| compound | space group | method | bulk elastic modulus [GPa] |
|---|---|---|---|
| Sb₄TeSe₃I₄ | P3m1 | rVV10 | 25 |